Calculated properties

Calculations on the reaction Sn-O + NH3 → Sn-NH2 + H-O of one molecule with one Sn-O bond in SnO₂ with an amorphous structure (with the molecule sitting beside a single 2.04 Å bond picked because its product lies low, unreacted, with 6 O on the attacked Sn and 2 Sn on the leaving O at 141° to the bond) with r²SCAN+rVV10 (remark: a learned potential made the glass; other bonds change too) yield a net Bader charge of the tin atom under attack of 2.54 e, an AIM charge on the departing oxygen atom of -1.28 e, a Bader charge of the molecule-derived N of -1.38 e and a net Bader charge on the transferring H of 0.54 e.